Computed values

hexagonal MnPtGa
functional: r2SCAN, with independent particles
film extinction coefficient at 365 nm: 2.15
refractive index n of the film at 365 nm: 2.42

orthorhombic Sr₃Ni₂O₅ [Immm, #71]
functional: r2SCAN+U with the gap of HSE06, with independent particles
film extinction coefficient at 365 nm: 0.25
refractive index n of the film at 365 nm: 2.54

hexagonal Tl₃AsO₄ [P6₃, #173]
functional: r2SCAN with the gap of HSE06, with independent particles
film extinction coefficient at 365 nm: 0.00
refractive index n of the film at 365 nm: 2.43

tetragonal La₄BiTe₇ [P-42m, #111]
functional: r2SCAN+rVV10, with independent particles
film extinction coefficient at 365 nm: 1.81
refractive index n of the film at 365 nm: 3.16

tetragonal FeCo₅Ga₂ [I4/mmm, #139]
functional: r2SCAN, with independent particles
film extinction coefficient at 365 nm: 2.47
refractive index n of the film at 365 nm: 2.03

Er3TlS [Pnma]
functional: r2SCAN, with independent particles
film extinction coefficient at 365 nm: 1.61
refractive index n of the film at 365 nm: 2.17